Task: estimate the rev-vdW-DF2//r2SCAN+rVV10 result for the reaction HF(g) → HF(surface, split or whole) on 4H-SiC(11-20), originally bare, with an adsorbed HF density of 0.9 nm⁻² (1.07 nm² cell) (remark: r2SCAN+rVV10 missed its lab check on metals).
Answer: average reaction energy from zero to this coverage -3.68 eV

Task: estimate the ωB97M-V//ωB97X-D3(BJ) result for the pre-reactive complex of the abstraction Pt(CH<sub>3</sub>)<sub>2</sub>(CO)<sub>2</sub> + Cl → Pt(CH<sub>2</sub>)(CH<sub>3</sub>)(CO)<sub>2</sub> + HCl in the gas phase (doublet) (remark: not checked against measurements).
Answer: relative enthalpy at 298 K (vs. separated reactants) -104.4 kJ/mol

Q: What does HSE06 hybrid DFT give for a near-interfacial germanium vacancy in a SiO<sub>2</sub>/Si<sub>0.75</sub>Ge<sub>0.25</sub> heterostructure ((001) orientation, Si<sub>0.75</sub>Ge<sub>0.25</sub> strained to match Si) (6.1 Å into the Si0.75Ge0.25 from interface 2, at a site bonded to 1 Ge + 3 Si) (remark: one site in one model; one charge is only metastable; a nearby site is lower; a lower state of another sort isn't counted; this method missed its lab check)?
A: The E(+1/0) − E<sub>V</sub>, with E<sub>V</sub> of Si<sub>0.75</sub>Ge<sub>0.25</sub> is -0.01 eV, the distance below the Si<sub>0.75</sub>Ge<sub>0.25</sub> CBM of the Fermi level at which charge states +1 and 0 have equal formation energy is 0.93 eV, the +1/0 trap level above the valence band edge of amorphous SiO<sub>2</sub> is 4.40 eV and the trap depth below the conduction band of amorphous SiO<sub>2</sub>, +1/0 transition is 3.08 eV.

Task: estimate the r2SCAN meta-GGA result for an O atom (bonded to 3 Ga; 3.08 Å from the defect) at an O vacancy (charge +2; the missing O was bonded to 4 Ga; nearest metals Ga at 2.2 Å, Ga at 2.3 Å, Ga at 3.1 Å, Ga at 3.1 Å and Ga at 3.1 Å) in amorphous oxide of In and Ga in the atomic ratio 1:5 (remark: such values missed their lab check; a learned potential made the glass; includes a lasting rearrangement of the glass).
Answer: ¹⁷O C_Q 5.54 MHz and η (EFG) 0.16

Q: What does dielectric-dependent r2SCAN hybrid on r2SCAN geometries give for zirconium interstitial at the 30° Shockley partial in Si (Fd-3m) (Burgers vector 1/6⟨112⟩, line along ⟨110⟩, glide plane (111), core structure: glide set, with its core atoms paired along the line, one defect per 15.4 Å of line) (remark: the same calculation in r2SCAN missed its lab check)?
A: The defect–dislocation binding energy for q = +1, positive for attraction is 0.76 eV.

Q: What does DD-r2SCAN give for S incorporated on the As sublattice neighboring a vacancy on the As sublattice in cubic AsGa (net spin 0 μB at charge 0 and 1 μB at charge -1) (remark: the same atoms are lower as another defect; it has rearranged away from the named sites)?
A: The ΔQ (0/-1) is 17.17 amu^½ Å and the ΔR<sub>max</sub> between charge states 0 and -1 is 1.75 Å.

Task: estimate the rev-vdW-DF2 result for the band of the wag of CH2 bonded to C and Zn (mixed with the rock of CH3 bonded to C; one mode per cell) at the reacting site before the step O-H* + O-ZnEt* → (O)2Zn* + C2H6 (earlier: ZnEt2 binds at O-H and loses Et as C2H6) on a-InGaZnO<sub>4</sub> (6.9 OH/nm²) (1.2 nm² cell) (remark: not checked against measurements; one small patch, and a learned potential made the glass).
Answer: absolute IR intensity A per cell (E-field perpendicular to the surface) 23 km/mol

Task: estimate the r2SCAN meta-GGA result for a Ga atom (neighbours O at 1.84, 1.89, 1.94, 2.04 and 2.04 Å; nearest metal Zn at 2.83 Å; 4.02 Å from the defect) at an O vacancy with one H 2.0 Å away (charge 0; as H on metal; the missing O was bonded to 2 Ga and 1 Zn; the metals nearest to the vacant site are Ga at 1.6 Å, Zn at 2.1 Å, Ga at 2.3 Å, Ga at 3.1 Å and Zn at 3.1 Å) in a-InGaZnO (In:Ga:Zn = 1:2:1) (remark: a learned potential made the glass; this form is never the stable one in HSE06).
Answer: integrated s spin density within the atom's PAW sphere 0.001 electrons, p-orbital spin population in the atom's PAW sphere 0.002 electrons and d spin density integrated over the atom's PAW sphere 0.001 electrons